Computed values

Calculations on an O atom (neighbours Ga at 1.79 Å (which has 4 O), Ga at 1.87 Å (5 O), Zn at 1.91 Å (4 O)) in amorphous InGaZnO4 of low density (5.24 g/cm³) (defect-free, quenched sample 3, 1 eV broadening, energy scale calibrated to ZnO's measured peak) with LAK with a full core hole on r2SCAN geometries (remark: not checked against measurements; a learned potential made the glass) yield a peak cross-section of the O K-edge absorption (1st of 3 peaks) of 1.01 Mb, a peak cross-section of the O K-edge absorption (2nd of 3 peaks) of 1.05 Mb and a peak cross-section of the O K-edge absorption (3rd of 3 peaks) of 0.43 Mb.
Calculations on the etch step (*O)2Si(CH3)2 + HF(g) + H2O(g) → (*O)SiF(CH3)2 + *OH + H2O(g) (HF breaking the Si-O back bond, with H2O as the proton's relay) on amorphous SiO2 functionalized with Si-CH3 at 4.1 groups per nm² (at the Si that starts bonded to O at 1.64, O at 1.65, C at 1.84 and C at 1.85 Å, whose 1.65 Å bond breaks, 1.45 nm² cell) with HSE06-D3(BJ)//r2SCAN+rVV10 (remark: not checked against measurements; one patch of a glass that a learned potential made; one site of one small amorphous model) yield a reaction energy (from the separated reactants to the separated products, at the best site found) of -1.21 eV.